* F at the Σ17 (530)[001] symmetric tilt grain boundary in bcc W, substituting for W, 1.14 solute atoms per nm²: r²SCAN shortest F-W distance 2.21 Å, Bader charge of the F solute -0.81 e, expansion normal to the boundary, relative to the clean one -0.08 Å